HSE06 hybrid DFT gives monoclinic Ag2InAlO4 (P2/m, monoclinic) a computed electronic band gap of 2.1 eV.

r2SCAN meta-GGA predicts that the (10-10) surface plane of hexagonal Mn10Ge3Si3 (P-62m, hexagonal) has a surface energy γ of 1.6 J/m².

r²SCAN+rVV10 predicts that rhombohedral CaZn(CO3)2 (R-3, rhombohedral) has a bulk modulus B0 of 110 GPa.

the study of a defect (r²SCAN+rVV10, against HSE06's band edges, with one trapped carrier's self-interaction removed) gives Na replacing Cd in tetragonal MgCdTe2 (P-4m2, tetragonal) a defect formation enthalpy at mid-gap EF under the growth conditions most favourable to the defect of 0.49 eV.

r2SCAN meta-GGA gives alpha-Ti3SiC2 (face: (1 1 0)) a surface energy of the most stable (110) termination of 2.79 J/m².

r²SCAN+rVV10 gives rhombohedral Th3AsN3 (R3m, rhombohedral) a total magnetic moment per atom of 0.0 μ_B/atom.

r2SCAN meta-GGA gives monoclinic Y5Te2 (C2/c, monoclinic) (face: (1 0 0)) a surface energy of the most stable (100) termination of 0.59 J/m² and a work function of the most stable (100) termination of 2.87 eV.

r2SCAN meta-GGA gives the (001) surface plane of tetragonal MgAu5Ga (P4/mmm, tetragonal) a WF of 4.8 eV.

r2SCAN meta-GGA predicts that orthorhombic CaZn2Ga (Pnma, orthorhombic) has a total magnetic moment per atom of 0.0 μ_B/atom.

r²SCAN+rVV10 gives cubic Ce4Te3 (I-43d, cubic) an enthalpy of formation of -1.4 eV per atom.

r²SCAN+rVV10 gives rhombohedral Tl3S4 (R-3m, rhombohedral) a calculated density of 7.51 g/cm³, an E_compound − E_competing phases of 83 meV atom⁻¹, an E_coh of 2.97 eV per atom and a DOS(EF) of 0.17 per eV per atom.

r²SCAN+rVV10 predicts that hexagonal YRh3B2 (P6/mmm, hexagonal) has an elongation of the Wulff shape of 1, a degree of flatness of the equilibrium particle shape of 1.12, an area fraction of the dominant facet family in the Wulff shape of 25 %, an average surface energy of the equilibrium crystal shape of 2.28 J/m², a ΔEf (5 nm particle) of -0.543 eV per atom and a Wulff crystal sphericity of 0.97.

RPBE predicts that the (101) surface of MgPt (P4/mmm) (remark: on (101), nearest to Pt) has an activation barrier Ea for dissociating gaseous H2 on the surface, calculated with the RPBE functional of 0.37 eV and a H2 dissociation TS energy (RPBE) of 0.37 eV.

r²SCAN, against HSE06's band edges gives Cl at an interstitial site in pseudowollastonite-type SrGeO3 an acceptor ionization energy ΔEA from the valence band edge of 2.00 eV and an energy separation between the deepest defect level and the nearest band edge of 2.00 eV.

r²SCAN+rVV10 predicts that the (10-10) surface plane of rhombohedral Al3O3N (R-3m, rhombohedral) has a surface energy γ of 2.4 J/m².

r2SCAN meta-GGA gives tetragonal In2TeS4 (I4/m, tetragonal) a calculated density of 4.31 g/cm³, an E_compound − E_competing phases of 45 meV atom⁻¹ and an E_coh of 3.19 eV per atom.

HSE06 hybrid DFT predicts that monoclinic Ag3MgF6 (P21/c, monoclinic) has a computed smallest valence-to-conduction band separation at the same k-point of 2.12 eV, a calculated density of 5.55 g/cm³ and an E_compound − E_competing phases of 14 meV atom⁻¹.

r2SCAN meta-GGA gives hexagonal SrIn2Bi2 (P63/mmc, hexagonal) a total magnetic moment per atom of 0.0 μ_B/atom.

r2SCAN meta-GGA gives tetragonal UZr4N5 (I4/m, tetragonal) a calculated density of 8.93 g/cm³, an E_compound − E_competing phases of 27 meV atom⁻¹, an E_coh of 7.08 eV per atom and a DOS(EF) of 0.39 per eV per atom.

the study of adsorption in HSE06+D4 (starting from r²SCAN+rVV10's structures) predicts that the (010) surface of ScInTe3 (Cmc21) has an adsorption energy E_ads of CO calculated using HSE06 with the D4 dispersion correction of -0.10 eV.

r²SCAN+rVV10, against HSE06's band edges gives N at an interstitial site in cinnabar (HgS) (P3221, trigonal) a donor level below the CBM of 1.56 eV, an acceptor ionization energy ΔEA from the valence band edge of 1.37 eV and an energy separation between the deepest defect level and the nearest band edge of 0.84 eV.

r2SCAN meta-GGA predicts that the (101) surface of VNiGe (Pnma) has a WF of 4.3 eV.

r2SCAN meta-GGA predicts that monoclinic Gd2PdAl3 (P21/m, monoclinic) has an enthalpy of formation of -0.7 eV per atom.

r²SCAN, against HSE06's band edges gives N replacing O in tetragonal SrO2 (I4/mmm, tetragonal) a donor level below the CBM of 3.50 eV, an energy separation between the deepest defect level and the nearest band edge of 1.89 eV, an acceptor ionization energy ΔEA from the valence band edge of 2.79 eV, a classical barrier for nonradiative carrier capture of 0.40 eV and a peak position of the acceptor luminescence band of 1.46 eV.

r²SCAN+rVV10 predicts that monoclinic Y2Hf2N3 (C2/m, monoclinic) has a bulk modulus B0 of 170 GPa.

r2SCAN meta-GGA gives the (100) surface plane of cubic Ca6Ga7O16 (I-43d, cubic) a r2SCAN energy change on adsorption of CH4 without dissociation of -0.27 eV.

r²SCAN+rVV10 gives the (0001) surface of Ti2AsTe2 (R-3m) a surface energy γ of 0.2 J/m².

HSE06 hybrid DFT predicts that monoclinic In3AsSe3 (Cm, monoclinic) has a computed smallest valence-to-conduction band separation at the same k-point of 0.93 eV and a computed band gap in the presence of spin-orbit coupling of 0.90 eV.

r2SCAN meta-GGA gives a neutral O vacancy in ilmenite-type CuVO3 (R-3) (O-rich) a formation energy E_f of 3.9 eV.

r²SCAN+rVV10 predicts that Ca2SnO4 (Pbam) has an electron density-of-states effective mass of 0.39 mₑ, a hole density-of-states effective mass of 8.06 mₑ, a minimum energy separation to the next conduction band for states near the CBM of 1.34 eV, an electron effective mass in the lightest direction of 0.33 mₑ, a heaviest principal electron mass of 0.46 mₑ and an energy separation between the CBM and the opposite-spin conduction band edge of 0.00 eV.

DD-r²SCANH with spin-orbit coupling gives BaSrLaBiO6 (P-1) a computed electronic band gap of 4.3 eV.

r²SCAN+rVV10 predicts that orthorhombic RbGdHgS3 (Cmcm, orthorhombic) has a mean atomic volume of 27 Å³/atom.